| Compound | Symmetry | Case | measured | Theory | Result |
|---|---|---|---|---|---|
| MgAl4As4Se | R3m | - | - | HSE06 | calculated minimum direct band gap 2.453 eV |
| B5N3PAs | Imm2 | strained +1.5% in shear between [001] and [100] | - | r2SCAN0 | calculated minimum direct band gap 2.117 eV; total energy per atom referenced to zero strain 1.543 meV per atom; shear stress 4.025 GPa |
| SnGeBi2Te5 | R3m | - | - | rVV10 | calculated minimum direct band gap 0.368 eV |
| Ag2AlF5 | Immm | - | - | PBEsol | calculated minimum direct band gap 1.428 eV |
| Zn5S4Se | Imm2 | - | - | HSE06 | calculated minimum direct band gap 2.988 eV |
| Au6As2O6SeS | R3 | cell parameters taken from Ag6As2O6SeS | - | HISS+SOC | calculated minimum direct band gap 2.573 eV |
| BeZnTe2 | I-42d | - | - | SCAN | calculated minimum direct band gap 2.377 eV |
| Pb5Ge2S5Se2 | R3m | - | - | HSE06 | calculated minimum direct band gap 0.811 eV |
| Ga3Al2P5 | Imm2 | on the lattice of Ga3Al2As5 | - | GW (G₀W₀@r2SCAN) | calculated minimum direct band gap 2.436 eV |
| ScLu2AlO6 | C2/m | - | - | TASK | calculated minimum direct band gap 5.601 eV |
| half-Heusler TiRhSb | - | - | - | HSE06 | calculated minimum direct band gap 2.405 eV; m_h* (harmonic average over directions) 0.592 m_0 |
| Cu2Ga2Se3S | C2 | at 4 GPa | CuGaS0.5Se1.5 (alloy, I-42d) at ambient pressure: optical gap 1.67 eV (absorption) | HSE06 | calculated minimum direct band gap 1.770 eV |